DFT results

CrMn$_{2}$KO$_{6}$ [Cmcm, orthorhombic] by r2SCAN+U -> calculated min. direct gap 1.89 eV
SrGeOTeSe [P2$_{1}$2$_{1}$2$_{1}$, orthorhombic] by HSE06+D3 -> calculated min. direct gap 2.77 eV, density 5.29 g/cm^3, E$_{hull}$ (compound itself excluded from the hull) 8 meV/atom
α-KHF2 [I4/mcm] by HSE06 -> calculated min. direct gap 9.40 eV
Fe$_{2}$Tl$_{7}$F$_{11}$ [Imm2, orthorhombic] by r2SCAN+U -> calculated min. direct gap 1.39 eV
BiCaNa [Pnma, orthorhombic] by HSE06 -> calculated min. direct gap 0.87 eV
SiHS [Fdd2, orthorhombic] by HSE06 -> calculated min. direct gap 4.52 eV
Na3Tl2Pb2F9 [C2/m] by HSE06 -> calculated min. direct gap 4.27 eV
La$_{3}$Cs$_{3}$Sb$_{4}$ [I$\bar{4}$3d, cubic] by HSE06 -> calculated min. direct gap 1.39 eV
Al$_{2}$CuLiSe$_{4}$ [I$\bar{4}$, tetragonal] by r2SCANh -> calculated min. direct gap 2.98 eV, density 4.12 g/cm^3, E$_{hull}$ (compound itself excluded from the hull) 5 meV/atom
PtTl$_{2}$Cl$_{4}$ [P4/mmm, tetragonal] by HSE06 -> calculated min. direct gap 3.27 eV
TaAgFr$_{2}$Se$_{4}$ [C2, monoclinic] by HSE06 -> calculated min. direct gap 2.98 eV
MgLi$_{4}$S$_{3}$ [P$\bar{4}$3m, cubic] by HSE06 -> calculated min. direct gap 2.15 eV